First-principles data

* amorphous gallium zinc oxide with an atomic Ga:Zn ratio of 1:5, Ga atom (bonded to 4 O at 1.82 to 1.95 Å), defect-free, melt-quenched sample 3: DFT (r2SCAN) (remark: such values missed their lab check; a learned potential made the glass) ⁷¹Ga quadrupole coupling constant (C_Q) 22.3 MHz, asymmetry parameter η of the electric field gradient tensor 0.84
* Al3Ru2 [I4/mmm, tetragonal], In diffusion by exchange with a vacancy, substituting for Al, as a complex with a vacant Al site: DFT (r2SCAN) net atomic charge of In from Bader analysis, lowest-energy state 0.45 e, μ(In) in the lowest-energy state 0 Bohr magnetons, relaxation volume in the lowest-energy state 0.7 Å³, nearest indium-ruthenium separation in the lowest-energy state 2.65 angstrom, nearest indium-aluminum separation in the lowest-energy state 2.89 angstrom